Simulation summary

crystal  theory  remark  E_ads at the step foot (vs. free atom, negative = bound) [eV]
isolated Au(ads) at step B (triangular microfacet) of Re(0001)  PBEsol  the same calculation in r2SCAN+rVV10 missed its lab check on metal adatoms  -4.284
Co monomer at an A step (square microfacet) on Ru(0001)  PBEsol  the same calculation in r2SCAN+rVV10 missed its lab check on metal adatoms  -5.707
isolated Ti(ads) at step B (triangular microfacet) of Hf(0001)  PBEsol  the same calculation in r2SCAN+rVV10 missed its lab check on metal adatoms; functionals disagree on its spin  -5.392
Sb monomer at an A step (square microfacet) on Zn(0001)  PBEsol  not checked against measurements  -3.636